Computed values

Li2YBiTe4 (lithium yttrium bismuth telluride) [P2/m] by r²SCAN+rVV10 -> ⟨q_Bader⟩(Li) 0.90 e, ⟨q_Bader⟩(Y) 1.87 e, ⟨q_Bader⟩(Bi) 0.89 e, ⟨q_Bader⟩(Te) -1.14 e
intermetallic V4W4Mo3 [C2/m] by r²SCAN -> ⟨q_Bader⟩(V) 0.69 e, ⟨q_Bader⟩(W) -0.48 e, ⟨q_Bader⟩(Mo) -0.28 e